compound & method & remark & energy of the quartet relative to the doublet [kJ/mol] \\
\hline
gaseous Ir(CH3S)F5 & r²SCAN-D4//ωB97X-D3(BJ) & spin-contaminated; a ground state's spin is unsure; strong spin-orbit coupling is left out & -22.7 \\
gaseous Rh(CH3)3F3 & ωB97M-V//ωB97X-D3(BJ) & a species has a lower, rearranged form & 76.0 \\